DFT results

AlAsO4 (space group P3121) / DFT-r2SCAN (remark: signs depend on the cell's orientation) / linear EO (Pockels) coefficient r11: -0.61 pm/V / linear EO (Pockels) coefficient r41: -0.19 pm/V